Simulation summary

With r²SCAN+rVV10, we obtain for a Pca2_1 HfO2 (111) slab in vacuum (5 cation layers) (polar axis ∥ c, 4 O_ads (peroxide)/45 Å² on each face) (remark: not checked against measurements; the relaxation didn't fully converge; without spin, though a triplet is lower in r2SCAN+rVV10) an average bond length of 3-fold coordinated O at the negative polar surface of 2.11 Å, a mean Bader charge on O atoms coordinated to 3 cations on the negatively poled surface of -1.30 e, an average bond length of 4-fold coordinated O at the negative polar surface of 2.18 Å, a mean Bader charge on O atoms coordinated to 4 cations on the negatively poled surface of -1.34 e, a mean bond length of peroxide O bound to 1 cation (at the polarization's negative face) of 2.10 Å and a mean Bader charge of peroxide O bound to 1 cation (at the polarization's negative face) of -0.36 e.